Computed values

- gaseous IrCl(NH2)⁻, triplet, anion of: amidochloroiridium: r2SCAN-D4//ωB97X-D3(BJ) (remark: the singlet is spin-contaminated, so the true gap may differ much) singlet energy relative to the triplet (without ZPE) 0.16 eV
- the gas-phase dissociative electron attachment e⁻ + ZrCl4(CO) → ZrCl3(CO)⁻ + Cl: r2SCAN-D4//ωB97X-D3(BJ) (remark: not checked against measurements) reaction threshold energy from thermochemistry at 0 K 1.84 eV
- clean monoclinic HfO2(-111) surface, band of the Mo-O stretch of O bonded to Hf and Mo (the lower in wavenumber of 2 such; one mode per cell) at the reacting site after the step MoO2Cl2 → MoO2Cl* + Cl*, 1.3 nm² cell: rev-vdW-DF2 (remark: the product may have lower forms) mean bond distance of the stretching bonds 1.769 Å
- gaseous SnMe3(GeH3), name: (germyl)trimethyltin: ωB97M-V//ωB97X-D3(BJ) weight of Ge-centered 4p orbitals in the vertical-ionization hole orbital 39 %, weight of Sn-centered 5p orbitals in the vertical-ionization hole orbital 24 %, weight of C-centered 2p orbitals in the vertical-ionization hole orbital 16 %, weight of H-centered 1s orbitals in the vertical-ionization hole orbital 14 %, weight of the vertical-ionisation hole orbital outside the span of the occupied free-atom shells 4 %, RMS radius of the vertically ionized orbital 2.1 Å
- gas-phase reaction InMe3 + HF → InMe2F + CH4: transition-state theory on ωB97M(2)//PBE0-D3(BJ) (remark: not checked against measurements; the barrier from the reactants' complex may be much higher) log10(k′/s⁻¹), with k′ the pseudo-first-order rate constant at 100 Pa co-reactant and 200 °C 2.6, log10(k′/s⁻¹), with k′ the pseudo-first-order rate constant at 100 Pa co-reactant and 300 °C 2.7, log10(k′/s⁻¹), with k′ the pseudo-first-order rate constant at 100 Pa co-reactant and 400 °C 2.8
- clean Si(100)-p(2×2) surface with asymmetric dimers, C atom (bonded to H and 2 C, and to Si of the surface) of intact adsorbed RuCp2, coverage 0.85 per nm²: r2SCAN+rVV10 (remark: partly dissociated, with a bond stretched by over 18%) bonded C–H distance 1.10 Å, C-C bond distance 1.53 Å, r(C_ads–Si_surf) 1.91 Å, vertical offset Δz from the highest non-H atom of the pre-adsorption surface 1.6 Å
- low-density amorphous InGaZnO4 (5.53 g/cm³), In atom (neighbours O at 2.10, 2.17, 2.17, 2.23, 2.26 and 2.32 Å; nearest metal Zn at 3.03 Å; 4.86 Å from the defect) at an O vacancy (charge +1; the missing O was bonded to 2 In and 1 Zn; nearest metals In at 2.1 Å, In at 2.1 Å, Zn at 2.7 Å, Zn at 3.6 Å and Zn at 3.7 Å): HSE06 on r2SCAN geometries (remark: not checked against measurements; a learned potential made the glass; it may ionize in a larger cell; this method's Ga and In couplings were 30 to 70% too small in two measured radicals; the isotropic part lacks core polarization; this form is never the stable one in HSE06) a_iso(¹¹⁵In) 198 MHz, A_min(¹¹⁵In) (hyperfine principal value of smallest magnitude) 194 MHz, principal value of A(¹¹⁵In) with the second-largest magnitude 194 MHz, ¹¹⁵In hyperfine interaction along the principal axis of strongest coupling 207 MHz
- Ti-doped ZnO (P63mc, 2.78% of Zn sites substituted, 1.2×10²¹ cm⁻³), periodic array of neutral dopants, at the undoped r2SCAN lattice, no spin-orbit coupling: HSE06 on r2SCAN geometries (remark: not checked against measurements) mag. moment/dopant 0.55 μB, Ti local moment 0.02 μB, spin magnetic moment on the atoms coordinating Ti 0.00 μB